Computed values

| compound | symmetry | case | method | remark | result |
|---|---|---|---|---|---|
| theta-Al2O3 | C2/m | Ga on Al's site next to a vacancy of O, charge -1, spin 1/2, on the Al site with 4 O at a mean 1.77 Å and the O site with 3 Al at a mean 1.79 Å, about C1 symmetry, nucleus: O with 4 Al at 1.79 to 2.03 Å, 2.03 Å from the atom with the most spin | r2SCAN on HSE06 geometries | - | quadrupolar coupling constant χ of oxygen-17 -1.21 MHz; spin-up minus spin-down electron count in the atom's Voronoi cell 0.053 electrons |
| m-HfO$_{2}$ | - | Ca$_{\mathrm{Hf}}$-W$_{\mathrm{Hf}}$, charge +1, spin 1/2, about C1 symmetry, nucleus: O with 3 Hf at 2.04 to 2.19 Å, 2.8 Å from the atom with the most spin | DD-PBE0 on HSE06 geometries | this charge is never the stable one; the sign means little, as η is near 1 | quadrupolar coupling constant χ of oxygen-17 -1.40 MHz |